Computed values

Q: What does scalar-relativistic r2SCAN give for a free pair of neutral beryllium and silicon atoms (lowest state identified, negative values mean the silicon end is negative)?
A: The electric dipole moment at an internuclear distance of 2 Å is -2.03 D.

Q: What does r2SCAN+rVV10 give for O replacing N at the 180° (21-30) DW in wurtzite-phase AlN (stepped IDB* (a kink each 2½ cells), propagating through movement of those kinks, net defect charge +1, one defect in each 123 Å² of wall) (remark: not checked against measurements; uncorrected for its images' field, which can attract the wall)?
A: The energy of attraction between the defect and the domain wall (negative if they repel) is 0.143 eV and the energy difference between the two domains (absolute value) is 0.000 eV.

Task: estimate the optB88-vdW//rev-vdW-DF2 result for the reaction Co(iPr-dad)2(g) + SiH4(g) → CoSi(s) + 2 CH3CH(CH3)NCCHNC(CH3)CH3(g) + 4 H2(g) (iPr-dad: 1,4-diisopropyl-1,4-diazabutadiene) (remark: this method missed its lab check, putting depositions too far uphill).
Answer: ΔE_elec of reaction 2.66 eV, Gibbs free energy of reaction at 200 °C and 1 bar partial pressure of each gas -0.82 eV, Gibbs free energy of reaction at 300 °C and 1 bar partial pressure of each gas -1.42 eV and Gibbs free energy of reaction at 400 °C and 1 bar partial pressure of each gas -2.03 eV

Q: What does r2SCAN+rVV10 give for the reaction BH* → B* + H* (decomposition of an adsorbed fragment; the group's H moves to a surface Si atom that is two bonds from its site) bridging the two atoms of one dimer (Si and Si) on clean Si(001)-(2×1) apart from the reaction site (in-plane supercell area 2.36 nm²)?
A: The R(H-Si) in the transition-state geometry, new bond is 1.63 Å, the TS bond length of the B–H bond that is cleaved is 2.01 Å and the lower bound on the imaginary mode frequency at the first-order saddle point is 849 1/cm.

Q: What does r2SCAN+rVV10 give for charge-compensated Mg-doped tetragonal ZrO2 (P42/nmc) with Mg on 3.12% of cation sites and vacancies on 1.56% of O sites (epitaxially strained to the (111) plane of the polar phase at 0% biaxial strain, in its own lowest-energy orientation, single Zr31MgO63 SQS)?
A: The effective CN of Mg is 4.9, the average bond length of Mg is 2.085 Å, the effective CN of Zr is 6.7, the average bond length of Zr is 2.154 Å, the effective CN of O is 3.4 and the average bond length of O is 2.153 Å.

Task: estimate the rev-vdW-DF2 on r2SCAN+rVV10 geometries result for the reaction Y-O + HF → Y-F + H-O of one molecule with one Y-O bond in Y2O3 with an amorphous structure (a single bond of length 3.91 Å selected for low TS energy, target Y bound to 5 O, departing O bound to 3 Y at 81°, 89° and 136° from the bond) (remark: the same calculation in r2SCAN+rVV10 missed its lab check on reaction energies; a learned potential made the glass; other bonds change too; the search is unsure in glasses with a metal; the molecule falls apart with no barrier; the attacked bond doesn't fully break; counted from a lower form of the glass).
Answer: ΔE_rxn (vs. free molecule + empty glass, negative = favourable) -1.78 eV

Task: estimate the r2SCAN+rVV10//rev-vdW-DF2 result for SiHCl3_ads on molybdenum (111) (remark: the same calculation in rev-vdW-DF2 missed its lab check; some starts fell apart, so it may be short-lived).
Answer: adsorption energy E_ads (negative = bound) -0.84 eV and formation energy referenced to gas-phase HCl, SiH4 and H2 -3.37 eV

Task: estimate the r2SCAN+rVV10 result for the reaction SiH3CH3(g) → SiH2CH3* + H* (dissociative adsorption) at the two atoms of one dimer (bare Ge and bare Ge) on bare (2×1) surface of three epitaxial Ge layers on Si(001) (in-plane supercell area 2.36 nm²) (remark: this method missed its lab check on barriers).
Answer: Ea (relative to the adsorbed state) 0.63 eV, ΔETS with reactants at infinite separation as reference 0.16 eV, reverse barrier 1.76 eV and overall energy barrier (largest rise from any state to a later one) 0.63 eV

Q: What does r2SCAN+rVV10 give for a free-standing (11-20) film of 6 cation layers cut from α (corundum, R-3c) Al2O3 (indexed on a 4.8 × 4.8 × 13.0 Å cell, with 2 × (O replaced by NH) on each face per 36 Å² cell) (remark: not checked against measurements)?
A: The (d_1,2 − d_bulk)/d_bulk for cation planes numbered from the surface (mean over both sides of the slab) is -2.5 %, the (d_2,3 − d_bulk)/d_bulk for cation planes numbered from the surface (mean over both sides of the slab) is 0.5 % and the (d_3,4 − d_bulk)/d_bulk for cation planes numbered from the surface (mean over both sides of the slab) is 0.0 %.

Task: estimate the rev-vdW-DF2 result for Al(CH3CH(CH2)CH3)I2* → Al(CH3CH(CH2)CH3)I* + I* on the Al-terminated Al3Ta(110) surface.
Answer: length of the breaking Al-I bond in the transition state 4.45 Å, magnitude of the TS imaginary frequency with the slab atoms held fixed 13 1/cm, net atomic Bader charges summed over the adsorbate in the transition state -0.96 e and change in forward activation energy on including zero-point energy -0.01 eV

Q: What does RPBE on rescaled r2SCAN geometries give for the V_Ru–F complex in ruthenium aluminide in Pm-3m (F coordination: 2 Al + 2 Ru, incl. E_f of the Ru vacancy, μ_F from F2(g), μ_Ru from elemental Ru) (remark: not checked against measurements)?
A: The dissolution energy neglecting zero-point vibrations is 0.03 eV and the E_sol incl. r2SCAN ZPE is 0.04 eV.

Q: What does r2SCAN+rVV10 give for a 4-atom Mo cluster on bare RuO2(110) (unreacted with the surface) (remark: this method missed its lab check; rests on an intact structure that is metastable against reacting with the surface; the slab's magnetism may be an artefact; the flat form isn't level)?
A: The energy of the heaped or upright form less the flat-lying form is 0.52 eV.

Task: estimate the PBE0-D3(BJ)//ωB97X-D3(BJ) result for the reactant complex of the gas-phase reaction Hf(CH3)2Cp2 + Si(O)(OSiH3)2 → Hf(OSi(CH3)(OSiH3)2)(CH3)Cp2 (singlet; second reactant: a molecular model of a silanone, which is an Si=O; surface modeled: silica) (remark: not checked against measurements).
Answer: relative enthalpy at 298 K (vs. separated reactants) -102.0 kJ mol⁻¹

Q: What does HSE06 hybrid DFT give for Sm-doped polar orthorhombic HfO2 (Pca2₁) with Sm on 18.8% of cation sites and charge-compensating vacancies on 4.69% of O sites (zero external stress, random alloy modelled by one Hf26Sm6O61 SQS) (remark: not checked against measurements; the polar phase is strongly distorted; 4f levels left out)?
A: The calculated energy band gap (counting any defect levels) is 5.42 eV.

Q: What does HSE06 on r2SCAN geometries give for a Ga atom (neighbours O at 1.77, 1.83, 1.87 and 1.91 Å; nearest metal In at 2.65 Å; 2.71 Å from the defect) at an O vacancy (charge +2; the missing O was bonded to 2 In and 2 Ga; nearest metals Ga at 2.2 Å, In at 2.6 Å, In at 2.7 Å, Ga at 2.7 Å and Ga at 3.4 Å) in indium gallium oxide (amorphous, 2 In per 1 Ga) (remark: such values missed their lab check; a learned potential made the glass)?
A: The ⁷¹Ga C_Q is -27.9 MHz and the quadrupolar asymmetry is 0.47.

Task: estimate the harmonic transition-state theory on optB88-vdW//rev-vdW-DF2 result for SiH2Cl2* -> SiH2Cl* + Cl* on δ-Ni2Si(100) with Ni termination, in the b < a < c setting (remark: the same calculation in rev-vdW-DF2 missed its lab check on barriers; it probably has a faster way to split).
Answer: log₁₀ of the forward rate constant kf (s⁻¹) at 200 °C 6.6, log₁₀ of the forward rate constant kf (s⁻¹) at 300 °C 7.6, log₁₀ of the forward rate constant kf (s⁻¹) at 400 °C 8.4, base-10 logarithm of the per-site reverse rate constant in s⁻¹ at 300 °C and unit coverages 4.2 and base-10 logarithm of the reactive sticking coefficient at 300 °C 0.0

Task: estimate the GGA-PBEsol result for P substituting for Al at the metastable form of the coincidence interface of RuAl(110) with O-terminated α-quartz SiO2(0001) (1.26 nm² of interface per solute atom, surface cell ratio 10:6, relative rotation 0°, residual SiO2 strain 1.1% / -1%) (remark: not checked against measurements; an idealized interface, with no sites tried inside the SiO2; the partner has distorted; the clean interface may be only metastable; the interface was relaxed in a higher electronic state).
Answer: solute binding energy at the most stable site relative to a substitutional site in bulk RuAl, negative if bound -0.43 eV

Task: estimate the r2SCAN meta-GGA result for a Ga atom (bonded to 4 O; 3.88 Å from the defect) at an O vacancy holding one H (charge -1; as H on metal; the missing O was bonded to 2 In and 1 Zn; nearest metals In at 2.0 Å, In at 2.1 Å, Zn at 2.7 Å, Zn at 3.5 Å and In at 3.6 Å) in underdense amorphous InGaZnO4 of density 5.53 g/cm³ (remark: not checked against measurements; a learned potential made the glass; it may ionize in a larger cell; metals trap two of the electrons, and in HSE06 such forms are almost never as stable as charge +1; without the cell's charged background, about 0.2 eV higher per unit of positive charge; with the core hole its sign may differ).
Answer: initial-state Ga 1s core-level binding energy shift relative to the Ga average in the defect-free film -0.21 eV and Ga 1s binding energy shift in the initial-state approximation, relative to the same atom without the defect 0.11 eV

Q: What does rev-vdW-DF2//r2SCAN+rVV10 give for (dimethylamino)trimethylsilane adsorbed on OH-terminated wz-CoO(0001), 5.7 bridge-bonded OH per nm², a model for cobalt's native oxide (in-plane cell area 1.40 nm²) (remark: not checked against measurements; this method nearly closes the oxide's gap)?
A: The molecular ΔE_ads (negative for binding) is -0.68 eV.

Q: What does r2SCAN meta-GGA give for O lattice diffusion in face-centred cubic Rh (remark: this method missed its lab check)?
A: The migration barrier of the interstitial O is 1.53 eV.

Q: What does r2SCAN+rVV10 give for wurtzite Ga0.75Sc0.25N containing 8.33 at.% boron relative to total cations (zero external stress, random alloy modelled by one Ga32Sc12B4N48 SQS) (remark: not checked against measurements)?
A: The ε⊥^S (static, E ⊥ c) is 11.09 and the εzz (static, z ∥ c) at constant strain is 12.68.

Q: What does transition-state theory on ωB97M-V//r2SCAN+rVV10 give for trimethylindium adsorbed on a full inhibitor layer of (dimethylamino)trimethylsilane (bound by SiMe3(NMe2) + H* → SiC3H9* + C2H7N; 2.8 per nm²), less one molecule per cell, on a-SiO2 slab with 4.1 surface OH per nm² (in-plane cell area 1.45 nm²) (remark: not checked against measurements; one patch of a glass that a learned potential made; the slab has a lower form; with estimated vibrations)?
A: The Arrhenius Ea for molecular desorption at 250 °C is 0.72 eV, the log10(k_des/s⁻¹) for molecular desorption at 150 °C is 10.6 and the log10(k_des/s⁻¹) for molecular desorption at 250 °C is 12.2.

Q: What does B2GP-PLYP-D3(BJ)//ωB97X-D3(BJ) give for the gas-phase dissociative ionization e⁻ + AlMe2(vinyl) → AlMe(vinyl)⁺ + CH3 + 2 e⁻ (remark: not checked against measurements)?
A: The thermochemical threshold Eth(0 K) is 9.63 eV.

Task: estimate the transition-state theory on r2SCAN+rVV10 result for the reaction O-H* + Ru(C6H6)(chd) → O-Ru(chd)(C6H6·H)* (Ru(C6H6)(chd) = (benzene)(1,3-cyclohexadiene)ruthenium) on amorphous MoO3 with 4.1 OH per nm² (a model of molybdenum's native oxide) (1.46 nm² cell, gas at 10 Pa) (remark: this method missed its lab check on sticking probabilities; a lower path may exist; from a constrained structure, not a true saddle; its electronic state is in doubt; one patch of a glass that a learned potential made; the product can fall back, so it assumes a further step that takes 1 s; with estimated vibrations).
Answer: log₁₀ of the net reaction rate per surface site (s⁻¹) at 150 °C, side reactions ignored -13.8, log₁₀ of the net reaction rate per surface site (s⁻¹) at 250 °C, side reactions ignored -8.8, log₁₀ of the net reaction rate per surface site (s⁻¹) at 350 °C, side reactions ignored -6.4 and log₁₀ of the net reaction rate per surface site (s⁻¹) at 450 °C, side reactions ignored -7.2

Q: What does PBE0-D3(BJ) give for the gas-phase reaction ZnMe(iPr) → ZnMe + iPr?
A: The length of the Zn-C bond to the dissociating ligand before dissociation is 1.952 Å, the sum of Wiberg-Mayer bond orders to the leaving ligand is 0.53, the relaxed force constant of the bond that breaks is 209 N/m, the net Bader charge on the leaving group in the reactant is -0.39 e and the electronic bond dissociation energy without fragment relaxation is 300 kJ mol⁻¹.

Q: What does r2SCAN + Boltzmann transport give for LiIr in P-6m2 (remark: this method missed its lab check)?
A: The ρph along the a axis at 295 K is 6.39 μΩ cm, the phonon-limited electrical resistivity along c at 295 K is 1700 μΩ cm and the phonon-limited electrical resistivity at 295 K, averaged over directions is 9.57 μΩ cm.

Q: What does PBEsol on rescaled r2SCAN geometries give for a suspended 0.46 nm diameter [110]-oriented nanowire of cobalt disilicide in Fm-3m (5 atoms/cell, cell formula Co2Si3) (remark: this method missed its lab check on elements' work functions)?
A: The workfunction ϕ is 4.51 eV.

Q: What does r2SCAN meta-GGA give for an O vacancy near the interface of nitrided SiO2 on Si(001) (1.2 Å into the amorphous SiO2 from interface 1, total charge 0, reaction: Si-Si + H2 → Si-H + H-Si) (remark: one path at one site in one model; not checked against measurements)?
A: The activation barrier in the forward direction is 2.33 eV, the reverse barrier is 2.14 eV and the reaction energy is 0.19 eV.

Task: estimate the r2SCAN+rVV10 result for the etch step *CoCl2 + *Cl → CoCl3(g) (the Co is an adatom, and takes Cl from the terrace) on (0001) surface of cobalt carrying 4.8 Cl per nm² on the terrace (0.84 nm² slab cell) (remark: not checked against measurements).
Answer: ΔE to the adsorbed final state, prior to desorption -0.15 eV

Q: What does r2SCAN-D4/SMD//B3LYP-D4 with 12 explicit outer waters give for the [Ru(C2O4)(H2O)4]⁺/⁰ couple in water (ligand, in any protonation state: oxalate) (remark: the method's mean absolute error on like measurements is 0.30 V)?
A: The E° vs SHE is -0.52 V.

Task: estimate the scalar-relativistic r2SCAN result for a free pair of neutral neon and niobium atoms (lowest state found, E_int/Vnn, with Vnn the nuclear repulsion energy) (remark: not checked against measurements).
Answer: ratio of the interatomic potential to the unscreened nuclear Coulomb repulsion at 0.5 Å 0.0714, ratio of the interatomic potential to the unscreened nuclear Coulomb repulsion at 0.6 Å 0.0480, ratio of the interatomic potential to the unscreened nuclear Coulomb repulsion at 0.7 Å 0.0319, ratio of the interatomic potential to the unscreened nuclear Coulomb repulsion at 0.8 Å 0.0218, ratio of the interatomic potential to the unscreened nuclear Coulomb repulsion at 0.9 Å 0.0155 and ratio of the interatomic potential to the unscreened nuclear Coulomb repulsion at 1 Å 0.0114

Q: What does r2SCAN meta-GGA give for a Zn atom (bonded to 4 O; 3.85 Å from the defect) at an O vacancy holding one H (charge -1; as H on metal; the missing O was bonded to 2 Ga and 2 Zn; nearest metals Ga at 1.1 Å, Ga at 1.7 Å, Zn at 2.5 Å, Ga at 3.2 Å and Zn at 3.4 Å) in amorphous Ga-Zn oxide (Ga:Zn = 2:1) (remark: such values missed their lab check; a learned potential made the glass; metals trap two of the electrons, and in HSE06 such forms are almost never as stable as charge +1; includes a lasting rearrangement of the glass)?
A: The ⁶⁷Zn quadrupole coupling constant (C_Q) is 37.7 MHz and the quadrupolar asymmetry is 0.36.